Relaxed structures from a DFT study of these cases:
- the reaction Cd* + CO(g) → Cd(CO)* at a top Cd atom (originally bonded to 7 F) on CdF2(111)
- the reaction Cd(CO)* + 2 F* → Cd vacancy + CdF2(CO)(g) at a top Cd atom (originally bonded to 7 F) on CdF2(111)
- the reaction Cd* + 2 F* → Cd vacancy + CdF2(g) at a top Cd atom (originally bonded to 7 F) on CdF2(111)
- the reaction Cd* + 2 F* + CO(g) → Cd vacancy + CdF2(CO)(g) at a top Cd atom (originally bonded to 7 F) on CdF2(111)
- the etch reaction CdF2(s) + CO(g) → CdF2(CO)(g) of bulk CdF2 (Fm-3m)
- a top Cd atom (originally bonded to 7 F) carrying 1 CO on CdF2(111)

They can include metastable forms and reference structures, such as a clean host or a free molecule. Learned potentials proposed many of the starting structures, and made any amorphous part.

A slab (1 C, 36 Cd, 72 F and 1 O atoms), relaxed in r2SCAN+rVV10 with the first 24 atoms held:
110
Lattice="13.1402 0 0 6.5701 11.3798 0 0 0 27.5" pbc="T T F"
F 0 -0.001 6.001
F 6.57 0 6.001
F 3.285 1.897 6.001
F 9.856 1.896 6
F 6.569 3.794 6.001
F 13.14 3.795 6.001
F 3.284 5.689 6.001
F 9.854 5.689 6.001
F 6.571 7.588 6.001
F 13.14 7.586 6.001
F 9.855 9.484 6
F 16.425 9.484 6.001
Cd 2.191 0 6.79
Cd 8.761 0 6.79
Cd 5.476 1.897 6.79
Cd 12.045 1.897 6.79
Cd 2.19 3.793 6.79
Cd 8.761 3.793 6.791
Cd 5.476 5.689 6.791
Cd 12.046 5.69 6.79
Cd 8.76 7.586 6.79
Cd 15.331 7.586 6.79
Cd 5.476 9.483 6.79
Cd 12.046 9.483 6.789
F 10.951 0.002 7.566
F 1.095 1.897 7.565
F 7.667 1.895 7.565
F 4.378 3.796 7.568
F 10.949 3.793 7.566
F 7.664 5.689 7.566
F 14.239 5.69 7.569
F 4.379 7.583 7.567
F 10.948 7.587 7.566
F 7.668 9.485 7.566
F 14.236 9.482 7.565
F 10.951 11.378 7.566
F 2.192 0.004 9.117
F 5.471 1.905 9.11
F 12.049 1.901 9.118
F 2.191 3.795 9.12
F 8.756 3.794 9.117
F 5.473 5.69 9.121
F 12.055 5.69 9.11
F 8.755 7.585 9.117
F 15.333 7.584 9.121
F 5.471 9.475 9.11
F 12.048 9.479 9.117
F 15.332 11.375 9.117
Cd 4.379 0.003 9.888
Cd 1.095 1.895 9.888
Cd 7.663 1.9 9.888
Cd 4.378 3.797 9.903
Cd 10.955 3.794 9.889
Cd 7.667 5.69 9.888
Cd 14.242 5.69 9.905
Cd 4.377 7.581 9.905
Cd 10.954 7.586 9.889
Cd 7.663 9.48 9.889
Cd 14.234 9.485 9.888
Cd 17.519 11.376 9.889
F 6.56 0.019 10.654
F 3.291 1.907 10.674
F 9.855 1.896 10.662
F 6.559 3.793 10.674
F 13.148 3.806 10.676
F 3.286 5.688 10.692
F 9.876 5.69 10.655
F 6.556 7.586 10.676
F 13.147 7.575 10.675
F 9.855 9.482 10.662
F 16.432 9.472 10.675
F 6.561 11.362 10.654
F 10.944 0 12.214
F 1.075 1.861 12.186
F 7.67 1.903 12.214
F 10.954 3.786 12.213
F 7.707 5.69 12.187
F 10.954 7.593 12.215
F 7.669 9.477 12.213
F 14.214 9.521 12.184
F 10.942 11.378 12.212
F 4.369 3.811 12.257
F 14.266 5.692 12.263
F 17.504 7.564 12.261
Cd 6.564 0.01 12.988
Cd 3.274 1.879 12.992
Cd 9.856 1.897 12.993
Cd 6.591 3.795 12.992
Cd 13.133 3.776 12.992
Cd 3.293 5.684 13.031
Cd 9.867 5.689 12.989
Cd 6.588 7.584 12.993
Cd 13.133 7.605 12.994
Cd 9.855 9.482 12.993
Cd 16.413 9.5 12.993
Cd 6.565 11.37 12.988
F 8.755 0.012 13.786
F 5.477 1.893 13.777
F 12.039 1.886 13.784
F 2.125 3.677 13.809
F 8.774 3.793 13.786
F 5.604 5.688 13.802
F 12.043 5.688 13.776
F 8.771 7.587 13.785
F 15.258 7.711 13.816
F 5.477 9.484 13.776
F 12.038 9.495 13.785
F 8.754 11.367 13.785
C 16.34 5.735 15.455
O 16.241 5.781 16.572

A slab (1 C, 36 Cd, 72 F and 1 O atoms), relaxed in r2SCAN+rVV10 with the first 24 atoms held:
110
Lattice="13.1402 0 0 6.5701 11.3798 0 0 0 27.5" pbc="T T F"
F 0 -0.001 6.001
F 6.57 0 6.001
F 3.285 1.897 6.001
F 9.856 1.896 6
F 6.569 3.794 6.001
F 13.14 3.795 6.001
F 3.284 5.689 6.001
F 9.854 5.689 6.001
F 6.571 7.588 6.001
F 13.14 7.586 6.001
F 9.855 9.484 6
F 16.425 9.484 6.001
Cd 2.191 0 6.79
Cd 8.761 0 6.79
Cd 5.476 1.897 6.79
Cd 12.045 1.897 6.79
Cd 2.19 3.793 6.79
Cd 8.761 3.793 6.791
Cd 5.476 5.689 6.791
Cd 12.046 5.69 6.79
Cd 8.76 7.586 6.79
Cd 15.331 7.586 6.79
Cd 5.476 9.483 6.79
Cd 12.046 9.483 6.789
F 10.951 0.003 7.566
F 1.095 1.897 7.565
F 7.668 1.895 7.566
F 4.378 3.796 7.569
F 10.948 3.792 7.567
F 7.664 5.69 7.566
F 14.24 5.689 7.568
F 4.379 7.583 7.566
F 10.948 7.587 7.565
F 7.668 9.485 7.567
F 14.235 9.482 7.565
F 10.952 11.377 7.567
F 2.193 0.006 9.118
F 5.471 1.906 9.11
F 12.049 1.901 9.117
F 2.191 3.795 9.121
F 8.754 3.794 9.118
F 5.473 5.69 9.12
F 12.056 5.69 9.11
F 8.756 7.585 9.117
F 15.332 7.585 9.119
F 5.47 9.474 9.108
F 12.049 9.478 9.118
F 15.332 11.375 9.117
Cd 4.379 0.004 9.889
Cd 1.094 1.895 9.888
Cd 7.662 1.9 9.889
Cd 4.376 3.799 9.906
Cd 10.954 3.794 9.889
Cd 7.667 5.69 9.888
Cd 14.242 5.689 9.904
Cd 4.378 7.582 9.902
Cd 10.955 7.586 9.889
Cd 7.664 9.48 9.889
Cd 14.234 9.485 9.888
Cd 17.519 11.376 9.888
F 6.56 0.018 10.655
F 3.293 1.908 10.677
F 9.855 1.897 10.662
F 6.555 3.794 10.677
F 13.146 3.804 10.675
F 3.286 5.692 10.689
F 9.877 5.689 10.655
F 6.559 7.586 10.673
F 13.148 7.574 10.676
F 9.856 9.483 10.662
F 16.432 9.472 10.674
F 6.559 11.359 10.653
F 4.373 0 12.215
F 10.942 0 12.213
F 1.073 1.856 12.183
F 7.668 1.903 12.214
F 10.954 3.786 12.215
F 7.709 5.69 12.185
F 10.955 7.593 12.213
F 7.671 9.476 12.213
F 14.215 9.519 12.186
F 4.362 3.821 12.265
F 14.264 5.686 12.262
F 4.371 7.567 12.257
Cd 6.564 0.011 12.99
Cd 3.272 1.88 12.994
Cd 9.854 1.896 12.994
Cd 6.589 3.797 12.994
Cd 13.132 3.773 12.994
Cd 9.868 5.69 12.989
Cd 16.427 5.701 13.029
Cd 6.593 7.585 12.993
Cd 13.134 7.603 12.993
Cd 9.857 9.483 12.994
Cd 16.414 9.5 12.992
Cd 6.564 11.369 12.988
F 8.753 0.012 13.786
F 5.475 1.895 13.778
F 12.037 1.883 13.785
F 2.113 3.662 13.818
F 8.772 3.793 13.786
F 5.611 5.693 13.809
F 12.044 5.69 13.777
F 8.775 7.587 13.786
F 15.269 7.698 13.804
F 5.477 9.486 13.777
F 12.04 9.493 13.786
F 8.753 11.366 13.785
C 3.274 5.581 15.45
O 3.261 5.449 16.563

A molecule (1 C, 1 Cd, 2 F and 1 O atoms), relaxed in r2SCAN+rVV10:
5
pbc="F F F"
Cd -0.79 -0.872 -0.495
F 0.359 -1.128 -2.032
F -2.045 -0.733 0.973
C 0.888 0.982 0.567
O 1.588 1.75 0.988
